DFT results

According to PBE0-D3(BJ)//ωB97X-D3(BJ), gaseous GeCl2(NEtMe) (name: dichloro(ethylmethylamido)germanium) (remark: not checked against measurements; the ion is at best metastable) has an adiabatic ionization energy of 7.33 eV.

According to ωB97M-V//ωB97X-D3(BJ), the reaction SbHBr(g) + e⁻ → SbBr⁺(g) + H⁻(g) + e⁻ (remark: not checked against measurements) has a thermochemical threshold energy at 0 K of 9.96 eV.